First-principles data

Task: estimate the r2SCAN+rVV10 result for the reaction [C2H5O]* + Hf(MeCp)2Me(OMe) → Me* + [C2H5O]Hf(MeCp)2(OMe) (Hf(MeCp)2Me(OMe) = methoxo(methyl)bis(methylcyclopentadienyl)hafnium) at a full inhibitor layer of ethanol (bound by EtOH → C2H5O* + ½ H2; 4.7 per nm²), less one molecule per cell, on Cu(111) (clean surface) (slab cell with a surface area of 1.48 nm²) (remark: an unconfirmed saddle).
Answer: atoms-in-molecules (AIM) charge of the reacting Cu atom at the transition state 0.11 e, atoms-in-molecules (AIM) charge of the reacting O atom at the transition state -1.17 e, atoms-in-molecules (AIM) charge of the reacting Hf atom at the transition state 2.34 e and atoms-in-molecules (AIM) charge of the reacting C atom at the transition state -0.44 e